DFT results

Task: estimate the r2SCAN+rVV10 result for the reaction Si-O + HCl → Si-Cl + H-O of one molecule with one Si-O bond in Si<sub>28</sub>B<sub>6</sub>P<sub>4</sub>O<sub>75</sub> glass (a borophosphosilicate with Si, B and P in the atomic proportions 14:3:2) (attack at the Si of one SiO4 unit, 1.6 Å bond taken as typical, leaving O shared by 2 Si with a bridging angle of 138°) (remark: the glass is a bond-switching model; the attacked bond doesn't fully break).
Answer: calculated transition-state band gap at Γ 4.67 eV and calculated E<sub>g</sub> (supercell, Γ, product state) 4.87 eV

Task: estimate the PBE0-D3(BJ) on r2SCAN+rVV10 geometries result for the reaction Ge-S + H2 → Ge-H + H-S of one molecule with one Ge-S bond in amorphous GeS2 (at one 2.14 Å bond picked for a low product, with the attacked Ge bonded to 3 S, and the leaving S to 2 Ge at an angle of 104° to the bond) (remark: a learned potential made the glass).
Answer: calculated Γ-point band gap of the cell before the molecule is introduced 2.79 eV and calculated E<sub>g</sub> (supercell, Γ, pre-reaction complex) 2.79 eV

Task: estimate the PBE0-D3(BJ) on r2SCAN+rVV10 geometries result for the reaction Y-O + HCl → Y-Cl + H-O of one molecule with one Y-O bond in amorphous Y2O3 (at one 2.23 Å bond picked as typical, with the attacked Y bonded to 6 O, and the leaving O to 4 Y at angles of 104°, 110° and 115° to the bond) (remark: a learned potential made the glass; the molecule falls apart with no barrier; the attacked bond doesn't fully break).
Answer: calculated E<sub>g</sub> (supercell, Γ, product state) 6.20 eV

Q: What does PBE0-D3(BJ) on r2SCAN+rVV10 geometries give for the reaction Si-O + NH3 → Si-NH2 + H-O of one molecule with one Si-O bond in non-crystalline Hf<sub>2</sub>Si<sub>2</sub>O<sub>5</sub>N<sub>2</sub> (1.61 Å Si–O bond, the one site taken for a low TS, attacked Si neighbours 3 O and 1 N, leaving O neighbours 1 Si and 1 Hf, 166° to the bond) (remark: a learned potential made the glass)?
A: The calculated Γ-point band gap of the cell before the molecule is introduced is 4.85 eV and the calculated E<sub>g</sub> (supercell, Γ, pre-reaction complex) is 4.88 eV.

Q: What does PBE0-D3(BJ) on r2SCAN+rVV10 geometries give for the reaction Mg-O + NH3 → Mg-NH2 + H-O of one molecule with one Mg-O bond in amorphous MgSiO3 (at one 2.09 Å bond picked as typical, with the attacked Mg bonded to 5 O, and the leaving O to 1 Si and 3 Mg at angles of 91°, 95° and 104° to the bond) (remark: a learned potential made the glass; a higher saddle may lie on the way)?
A: The calculated transition-state band gap at Γ is 6.03 eV.

Task: estimate the r2SCAN+rVV10 result for the reaction La-O + H2 → La-H + H-O of one molecule with one La-O bond in non-crystalline LaAlO<sub>3</sub> (one 2.22 Å bond screened for low product energy, nearest neighbours 6 O for the attacked La and 3 La for the leaving O, whose remaining bonds lie 118° and 127° from this one) (remark: a learned potential made the glass; the attacked bond doesn't fully break).
Answer: calculated transition-state band gap at Γ 4.25 eV and calculated E<sub>g</sub> (supercell, Γ, product state) 3.75 eV

Q: What does PBE0-D3(BJ) on r2SCAN+rVV10 geometries give for the reaction Nb-O + CH3OH → Nb-OCH3 + H-O of one molecule with one Nb-O bond in non-crystalline Nb<sub>2</sub>O<sub>5</sub> (a single 1.8 Å bond, picked for its low product energy, between the attacked Nb (bound to 5 O) and the leaving O (bound to 2 Nb, bond angle 142°)) (remark: a learned potential made the glass)?
A: The calculated Γ-point band gap of the cell before the molecule is introduced is 5.09 eV and the calculated E<sub>g</sub> (supercell, Γ, pre-reaction complex) is 4.90 eV.

Task: estimate the PBE0-D3(BJ) on r2SCAN+rVV10 geometries result for the reaction Ta-N + HBr → Ta-Br + H-N of one molecule with one Ta-N bond in amorphous Ta3N5 (at one 2.04 Å bond picked as typical, with the attacked Ta bonded to 5 N, and the leaving N to 4 Ta at angles of 97°, 98° and 140° to the bond) (remark: a learned potential made the glass; the molecule splits at another bond first; the attacked bond doesn't fully break).
Answer: calculated E<sub>g</sub> (supercell, Γ, product state) 2.64 eV

Q: What does PBE0-D3(BJ) on r2SCAN+rVV10 geometries give for the reaction Si-O + H2S → Si-SH + H-O of one molecule with one Si-O bond in amorphous organosilicate dielectric (SiCOH) containing one -CH3 group per silicon atom (simulated as Si<sub>22</sub>C<sub>22</sub>O<sub>33</sub>H<sub>66</sub>) (one typical bond, r = 1.61 Å, θ(Si–O–Si) = 149°, nearest neighbors of attacked Si: 3 O and 1 C, of leaving O: 2 Si) (remark: the glass is a bond-switching model)?
A: The calculated Γ-point band gap of the cell before the molecule is introduced is 7.60 eV, the calculated E<sub>g</sub> (supercell, Γ, pre-reaction complex) is 7.13 eV and the calculated E<sub>g</sub> (supercell, Γ, product state) is 7.19 eV.

Q: What does PBE0-D3(BJ) on r2SCAN+rVV10 geometries give for the reaction Ti-O + HF → Ti-F + H-O of one molecule with one Ti-O bond in amorphous SrTiO3 (at one 1.8 Å bond picked as typical, with the attacked Ti bonded to 4 O, and the leaving O to 1 Ti and 4 Sr at angles of 83°, 86°, 106° and 120° to the bond) (remark: a learned potential made the glass)?
A: The calculated Γ-point band gap of the cell before the molecule is introduced is 5.50 eV.

Task: estimate the PBE0-D3(BJ) on r2SCAN+rVV10 geometries result for the reaction La-O + HBr → La-Br + H-O of one molecule with one La-O bond in amorphous La2O3 (at one 2.48 Å bond picked as typical, with the attacked La bonded to 7 O, and the leaving O to 4 La at angles of 93°, 98° and 103° to the bond) (remark: a learned potential made the glass).
Answer: calculated Γ-point band gap of the cell before the molecule is introduced 5.51 eV

Task: estimate the r2SCAN+rVV10 result for the reaction Al-O + NH3 → Al-NH2 + H-O of one molecule with one Al-O bond in non-crystalline Al<sub>3</sub>O<sub>3</sub>N (for one 1.98 Å bond between the attacked Al (bound to 4 O, 1 N) and the leaving O (bound to 3 Al, at 89° and 138° to the bond), selected for a low-energy transition state) (remark: a learned potential made the glass; the attacked bond doesn't fully break).
Answer: calculated E<sub>g</sub> (supercell, Γ, product state) 3.92 eV

Task: estimate the r2SCAN+rVV10 result for the reaction Si-H + H2 → Si-H + H2 of one molecule with one Si-H bond in hydrogenated amorphous silicon carbonitride (SiCN:H) with 21% H (modelled as Si46N32C26H28) (at one 1.49 Å bond picked as typical, with the attacked Si bonded to 1 H, 2 N and 1 C, and the leaving H to 1 Si) (remark: the glass is a bond-switching model; this glass's gap and easiest reactions may be those of defects).
Answer: calculated Γ-point band gap of the cell before the molecule is introduced 1.75 eV, calculated E<sub>g</sub> (supercell, Γ, pre-reaction complex) 1.75 eV, calculated transition-state band gap at Γ 1.75 eV and calculated E<sub>g</sub> (supercell, Γ, product state) 1.75 eV

Q: What does PBE0-D3(BJ) on r2SCAN+rVV10 geometries give for the reaction Zn-O + HCl → Zn-Cl + H-O of one molecule with one Zn-O bond in non-crystalline InGaZnO<sub>4</sub> (attack on Zn in one ZnO4 unit, breaking a representative 1.95 Å bond to O with 2 Zn and 2 In neighbors at 93°, 93° and 127° to that bond) (remark: a learned potential made the glass)?
A: The calculated Γ-point band gap of the cell before the molecule is introduced is 3.34 eV.

Task: estimate the PBE0-D3(BJ) on r2SCAN+rVV10 geometries result for the reaction Si-O + H2S → Si-SH + H-O of one molecule with one Si-O bond in amorphous organosilica (SiCOH) with a quarter of its siloxane linkages replaced by Si-CH<sub>2</sub>-Si (represented by Si<sub>32</sub>C<sub>16</sub>O<sub>48</sub>H<sub>32</sub>) (attack at the Si of one SiO4 unit, 1.63 Å bond taken as typical, leaving O shared by 2 Si with a bridging angle of 144°) (remark: the glass is a bond-switching model).
Answer: calculated Γ-point band gap of the cell before the molecule is introduced 7.01 eV, calculated E<sub>g</sub> (supercell, Γ, pre-reaction complex) 7.00 eV, calculated transition-state band gap at Γ 6.09 eV and calculated E<sub>g</sub> (supercell, Γ, product state) 6.59 eV

Task: estimate the r2SCAN+rVV10 result for the reaction Si-CH3 + CH3OH → Si-OCH3 + CH4 of one molecule with one Si-CH3 bond in Si<sub>27</sub>C<sub>18</sub>O<sub>45</sub>H<sub>54</sub> model of porous organosilicate glass (SiCOH) with two methyls for every three silicon atoms (for one 1.84 Å Si–C bond selected for low transition-state energy, attacked Si coordinated by 3 O and 1 C, leaving C by 3 H and 1 Si, at 110°, 111° and 111° to the breaking bond) (remark: the glass is a bond-switching model).
Answer: calculated Γ-point band gap of the cell before the molecule is introduced 6.22 eV, calculated E<sub>g</sub> (supercell, Γ, pre-reaction complex) 5.11 eV, calculated transition-state band gap at Γ 5.29 eV and calculated E<sub>g</sub> (supercell, Γ, product state) 5.92 eV